Simulation summary

Task: estimate the PET-MAD-S 1.6 (machine-learned potential) result for rhombohedral ZrTiN2 (#166) (biaxial ε∥ = -0.8%, (0001) plane).
Answer: strain energy Es 1.621 meV atom⁻¹ and mean biaxial stress (tension positive) -3.067 GPa

Task: estimate the SevenNet-l3i5 (machine-learned potential) result for tetragonal La2CoO4 (#139) (biaxial ε∥ = +1.2%, (001) plane).
Answer: strain energy Es 2.088 meV atom⁻¹ and mean biaxial stress (tension positive) 2.036 GPa

Q: What does GGA-PBE give for pyrochlore Y2Hf2O7 (Fd-3m) (+1% uniaxial strain along [110], other dimensions held)?
A: The strain energy Es is 1.029 meV atom⁻¹ and the applied uniaxial stress (σ > 0 for tension) is 2.838 GPa.

Q: What does PET-OMat-S (machine-learned potential) give for monoclinic PtPdAuCd (#10) (biaxial ε∥ = +3%, (001) plane)?
A: The strain energy Es is 17.83 meV atom⁻¹ and the mean biaxial stress (tension positive) is 5.171 GPa.

Q: What does GGA-PBE give for monoclinic Mg2CdIn2SiO8 (#8) (biaxial ε∥ = +1.6%, (001) plane)?
A: The strain energy Es is 3.683 meV atom⁻¹ and the mean biaxial stress (tension positive) is 3.093 GPa.

Task: estimate the PET-OMAD-S (machine-learned potential) result for tetragonal NbZrSi2O8 (#119) (biaxial ε∥ = -1.5%, (110) plane).
Answer: strain energy Es 4.509 meV atom⁻¹ and mean biaxial stress (tension positive) -4.571 GPa

Q: What does GGA-PBE give for NaCl-type SnSe (+2.4% biaxial (110) strain at constant perpendicular cell length)?
A: The strain energy Es is 10.76 meV atom⁻¹ and the mean biaxial stress (tension positive) is 2.472 GPa.

Task: estimate the GGA-PBEsol result for tetragonal SnGe (#119) (+2.4% strain applied along the [110] axis) (remark: doubtful).
Answer: strain energy Es 4.385 meV atom⁻¹

Task: estimate the SevenNet-l3i5 (machine-learned potential) result for tetragonal ScHf4N5 (#87) (-1% strain applied along the [110] axis).
Answer: strain energy Es 1.166 meV atom⁻¹ and applied uniaxial stress (σ > 0 for tension) -3.217 GPa

Q: What does GFN1-xTB (tight binding) give for hcp Ru (P63/mmc) (+1.5% biaxial strain in the (10-10) plane)?
A: The strain energy Es is 9.622 meV atom⁻¹ and the mean biaxial stress (tension positive) is 6.698 GPa.

Q: What does CHGNet 0.3.0 (machine-learned potential) give for LaCoAl4 (Pmma) (-2.4% uniaxial strain along [001], other dimensions held)?
A: The strain energy Es is 2.420 meV atom⁻¹ and the applied uniaxial stress (σ > 0 for tension) is -1.866 GPa.

Q: What does GGA-PBEsol give for TiTaNbRu3 (Pmm2) (-2.25% biaxial strain in the (001) plane) (remark: doubtful)?
A: The strain energy Es is 16.00 meV atom⁻¹.

Task: estimate the EAM (force field) result for monoclinic Fe3Co2Ni2 (#8) (biaxial ε∥ = +4.5%, (010) plane).
Answer: strain energy Es 37.21 meV atom⁻¹ and mean biaxial stress (tension positive) 10.57 GPa

Task: estimate the MACE-MPA-0 (machine-learned potential) result for rhombohedral Hf3Zr2N5 (#166) (-2.25% biaxial (0001) strain at constant perpendicular cell length).
Answer: strain energy Es 24.63 meV atom⁻¹ and mean biaxial stress (tension positive) -15.72 GPa

Task: estimate the MACE-MPA-0 (machine-learned potential) result for orthorhombic GeSi4C4Sn (#44) (biaxial ε∥ = +2%, (001) plane).
Answer: strain energy Es 6.734 meV atom⁻¹ and mean biaxial stress (tension positive) 4.000 GPa

Q: What does GFN1-xTB (tight binding) give for In5GaN6 (P31m) (+3% uniaxial strain along [1-100])?
A: The strain energy Es is 4.165 meV atom⁻¹ and the applied uniaxial stress (σ > 0 for tension) is 2.736 GPa.

Task: estimate the PET-OMAD-S (machine-learned potential) result for anatase TiO2 (I41/amd) (+1% uniaxial strain along [001]).
Answer: strain energy Es 0.383 meV atom⁻¹ and applied uniaxial stress (σ > 0 for tension) 1.090 GPa

Task: estimate the r2SCAN meta-GGA result for trigonal AgCu (#156) (biaxial ε∥ = -0.75%, (11-20) plane) (remark: doubtful).
Answer: strain energy Es 0.754 meV atom⁻¹

Q: What does PET-OMat-S+D3(BJ) (machine-learned potential) give for rhombohedral VAl3O6 (#146) (biaxial ε∥ = -2%, (0001) plane)?
A: The strain energy Es is 11.67 meV atom⁻¹ and the mean biaxial stress (tension positive) is -10.60 GPa.

Task: estimate the SevenNet-l3i5 (machine-learned potential) result for trigonal CdCu2O3 (#156) (+1.6% biaxial (0001) strain at constant perpendicular cell length).
Answer: strain energy Es 5.365 meV atom⁻¹ and mean biaxial stress (tension positive) 3.917 GPa

Task: estimate the GGA-PBEsol result for cubic BaCaTi2O6 (#225) (biaxial ε∥ = -1.5%, (111) plane).
Answer: strain energy Es 6.668 meV atom⁻¹ and mean biaxial stress (tension positive) -5.907 GPa

Q: What does WC give for wurtzite AlSb (P63mc) (-2.25% biaxial strain in the (10-10) plane)?
A: The strain energy Es is 10.79 meV atom⁻¹ and the mean biaxial stress (tension positive) is -2.566 GPa.

Q: What does GGA-PBEsol give for chalcopyrite ZnSiAs2 (#122) (biaxial ε∥ = -3%, (001) plane)?
A: The strain energy Es is 15.08 meV atom⁻¹ and the mean biaxial stress (tension positive) is -3.859 GPa.

Q: What does GGA-PBEsol give for CaCdGeP2 (P63mc) (-1% uniaxial strain along [11-20])?
A: The strain energy Es is 0.313 meV atom⁻¹ and the applied uniaxial stress (σ > 0 for tension) is -0.531 GPa.